First-principles data

r2SCAN run on amorphous InGaZnO4 with a low mass density of 5.53 g cm⁻³, Zn atom (bonded to 4 O; to 5 O without the defect; 3.46 Å from the defect) at interstitial H (charge -1; as H on metal; nearest metals In at 1.8 Å, In at 2.3 Å, Ga at 3.2 Å, Zn at 3.5 Å and Ga at 3.5 Å) (remark: such values missed their lab check; a learned potential made the glass; usually not the lowest form at this charge) finished: C_Q (e²qQ/h) of ⁶⁷Zn = -15.1 MHz, quadrupole asymmetry parameter η = 0.65